With DFT (r2SCAN), we obtain for an isolated [100] nanowire with a diameter of 1.48 nm, made of orthorhombic HfSi2 (Cmcm, #63) (39 atoms/cell, cell formula Hf13Si26, 300 K, I ∥ wire axis, site-projected within atomic spheres) (remark: partly reconstructed from the ideal cut; very sensitive to the Fermi level) a fraction of the ballistic conductance carried by undercoordinated atoms of 64.0 %.
With DFT (r2SCAN), we obtain for an unsupported 0.84-nm-thick nanosheet with (110) faces, made of orthorhombic ZrSi2 (Cmcm, #63) ([001] transport at 300 K, 14-atomic-layer slab with two Si-terminated surfaces, each cleaved 0.37 Å above the underlying Si layer, from projections onto atom-centered spheres) a proportion of the total ballistic conductance G_bal in atomic plane 7 from the top (a plane of silicon) of 1.8 %.
With DFT (r2SCAN), we obtain for an unsupported 1.68-nm-thick nanosheet with (100) faces, made of orthorhombic PtSi (Pnma, #62) (24 atomic planes, both surfaces ending in Si 0.96 Å above the adjacent Pt plane as cut, current in the [010] direction at 300 K, from atomic-sphere projections) a proportion of the total ballistic conductance G_bal in atomic plane 1 from the top (a plane of silicon) of 3.0 %, a proportion of the total ballistic conductance G_bal in atomic plane 2 from the top (a plane of platinum) of 7.7 %, a proportion of the total ballistic conductance G_bal in atomic plane 3 from the top (a plane of platinum) of 8.1 %, a proportion of the total ballistic conductance G_bal in atomic plane 4 from the top (a plane of silicon) of 1.9 %, a proportion of the total ballistic conductance G_bal in atomic plane 5 from the top (a plane of silicon) of 2.1 % and a proportion of the total ballistic conductance G_bal in atomic plane 6 from the top (a plane of platinum) of 6.6 %.
Calculations on an unsupported 2.92-nm-thick nanosheet with (111) faces, made of cubic TaN (Fm-3m, #225) (23 atomic planes, both outermost planes Ta, [10-1] transport at 300 K, from projections onto atom-centered spheres) with DFT (r2SCAN) yield a proportion of the total ballistic conductance G_bal in atomic plane 7 from the top (a plane of tantalum) of 7.5 %, a proportion of the total ballistic conductance G_bal in atomic plane 8 from the top (a plane of nitrogen) of 1.3 %, a proportion of the total ballistic conductance G_bal in atomic plane 9 from the top (a plane of tantalum) of 7.4 %, a proportion of the total ballistic conductance G_bal in atomic plane 10 from the top (a plane of nitrogen) of 1.4 %, a proportion of the total ballistic conductance G_bal in atomic plane 11 from the top (a plane of tantalum) of 7.6 % and a proportion of the total ballistic conductance G_bal in atomic plane 12 from the top (a plane of nitrogen) of 1.4 %.
With DFT (r2SCAN), we obtain for an unsupported 2.96-nm-thick nanosheet with (110) faces, made of cubic Rh (Fm-3m, #225) (decomposed using atomic-sphere projections, conduction along [1-10] at 300 K, film of 22 atomic planes) (remark: magnetic here, unlike the bulk, perhaps spuriously; functionals differ widely on its moments) a proportion of the total ballistic conductance G_bal in atomic plane 1, counting from the top of 4.8 %, a proportion of the total ballistic conductance G_bal in atomic plane 2, counting from the top of 4.6 %, a proportion of the total ballistic conductance G_bal in atomic plane 3, counting from the top of 4.3 %, a proportion of the total ballistic conductance G_bal in atomic plane 4, counting from the top of 4.8 %, a proportion of the total ballistic conductance G_bal in atomic plane 5, counting from the top of 4.4 % and a proportion of the total ballistic conductance G_bal in atomic plane 6, counting from the top of 4.4 %.
With DFT (r2SCAN), we obtain for a free-standing 0.87 nm thick (111) film of TiSi2 (Fddd) (with a the shortest axis and c the longest, 14 atomic layers, both faces Si-terminated and cut 0.28 Å above the next Si layer, with 4.4 Cl atoms/nm² adsorbed in an ordered layer on the top face, 300 K, current along [1-10], by projection on atomic spheres) a proportion of the total ballistic conductance G_bal in atomic plane 12 from the top (a plane of silicon) of 2.7 %, a proportion of the total ballistic conductance G_bal in atomic plane 13 from the top (a plane of silicon) of 3.3 % and a proportion of the total ballistic conductance G_bal in atomic plane 14 from the top (a plane of silicon) of 3.1 %.
Calculations on an unsupported 3.11-nm-thick nanosheet with (10-10) faces, made of hexagonal Re (P6_3/mmc, #194) (26 atomic planes, top and bottom Re-terminated, each 0.80 Å from the next plane inward as cut, 300 K, [1-210] transport direction, from projections on atom-centered spheres) with DFT (r2SCAN) yield a proportion of the total ballistic conductance G_bal in atomic plane 19, counting from the top of 3.6 %, a proportion of the total ballistic conductance G_bal in atomic plane 20, counting from the top of 3.8 %, a proportion of the total ballistic conductance G_bal in atomic plane 21, counting from the top of 3.5 %, a proportion of the total ballistic conductance G_bal in atomic plane 22, counting from the top of 3.5 %, a proportion of the total ballistic conductance G_bal in atomic plane 23, counting from the top of 3.4 % and a proportion of the total ballistic conductance G_bal in atomic plane 24, counting from the top of 4.3 %.
With DFT (r2SCAN), we obtain for an unsupported 3.06-nm-thick nanosheet with (100) faces, made of cubic RuSi (Pm-3m, #221) (21 atomic planes, both outermost planes Si, [010] transport at 300 K, from projections onto atom-centered spheres) a proportion of the total ballistic conductance G_bal in atomic plane 1 from the top (a plane of silicon) of 8.3 %, a proportion of the total ballistic conductance G_bal in atomic plane 2 from the top (a plane of ruthenium) of 13.5 %, a proportion of the total ballistic conductance G_bal in atomic plane 3 from the top (a plane of silicon) of 1.6 %, a proportion of the total ballistic conductance G_bal in atomic plane 4 from the top (a plane of ruthenium) of 6.9 %, a proportion of the total ballistic conductance G_bal in atomic plane 5 from the top (a plane of silicon) of 2.0 % and a proportion of the total ballistic conductance G_bal in atomic plane 6 from the top (a plane of ruthenium) of 4.5 %.
With DFT (r2SCAN), we obtain for a free-standing 0.87 nm diameter [110] nanowire of Mo3Si (Pm-3n) (28 atoms per repeat, as Mo21Si7, 300 K, current along the wire, by projection on atomic spheres) a fraction of the ballistic conductance carried by undercoordinated atoms of 91.0 %.
Calculations on an unsupported 3.03-nm-thick nanosheet with (10-10) faces, made of hexagonal WC (P-6m2, #187) (24 at. layers, dissimilar faces, top C-term., T = 300 K, I ∥ [0001], atomic-sphere-projected) with DFT (r2SCAN) (remark: magnetic here, unlike the bulk, perhaps spuriously; functionals differ widely on its moments; another spin state competes) yield a proportion of the total ballistic conductance G_bal in atomic plane 19 from the top (a plane of carbon) of 0.5 %, a proportion of the total ballistic conductance G_bal in atomic plane 20 from the top (a plane of tungsten) of 4.0 %, a proportion of the total ballistic conductance G_bal in atomic plane 21 from the top (a plane of carbon) of 1.0 %, a proportion of the total ballistic conductance G_bal in atomic plane 22 from the top (a plane of tungsten) of 6.8 %, a proportion of the total ballistic conductance G_bal in atomic plane 23 from the top (a plane of carbon) of 2.3 % and a proportion of the total ballistic conductance G_bal in atomic plane 24 from the top (a plane of tungsten) of 33.2 %.
Calculations on an unsupported 1.17-nm-thick nanosheet with (10-10) faces, made of hexagonal Ru (P6_3/mmc, #194) (10 atomic planes, Ru termination top and bottom with bulk-truncated d12 = 0.78 Å, ordered Cl adsorption on the top side, coverage 8.7 atoms/nm², 300 K, I ∥ [1-210], site-projected within atomic spheres) with DFT (r2SCAN) (remark: magnetic here, unlike the bulk, perhaps spuriously; functionals differ widely on its moments; the adsorbed atoms are so close that they probably repel and overlap) yield a proportion of the total ballistic conductance G_bal in atomic plane 6, counting from the top of 8.2 %, a proportion of the total ballistic conductance G_bal in atomic plane 7, counting from the top of 7.7 %, a proportion of the total ballistic conductance G_bal in atomic plane 8, counting from the top of 9.2 %, a proportion of the total ballistic conductance G_bal in atomic plane 9, counting from the top of 11.1 % and a proportion of the total ballistic conductance G_bal in atomic plane 10, counting from the top of 10.9 %.
With DFT (r2SCAN), we obtain for an unsupported 1.13-nm-thick nanosheet with (112) faces, made of tetragonal NbAs (I4_1md, #109) (10 atomic planes, asymmetric terminations, Nb-terminated upper surface with an ordered array of 3.2 N adatoms per nm², 300 K, current parallel to [1-10], site-projected within atomic spheres) (remark: magnetic here, unlike the bulk, perhaps spuriously; functionals differ widely on its moments; very sensitive to the Fermi level) a relative contribution of adsorbed nitrogen to the ballistic conductance of 1.6 %, a proportion of the total ballistic conductance G_bal in atomic plane 1 from the top (a plane of niobium) of 19.3 %, a proportion of the total ballistic conductance G_bal in atomic plane 2 from the top (a plane of arsenic) of 3.2 %, a proportion of the total ballistic conductance G_bal in atomic plane 3 from the top (a plane of niobium) of 16.5 %, a proportion of the total ballistic conductance G_bal in atomic plane 4 from the top (a plane of arsenic) of 2.1 % and a proportion of the total ballistic conductance G_bal in atomic plane 5 from the top (a plane of niobium) of 11.9 %.